Calculations on a slab cut parallel to the (100) plane of LaCuAl3 (roughly 8 Å in thickness, outermost Cu sites occupied by Ni) with LDA yield an E_vac − E_F of 4.0 eV.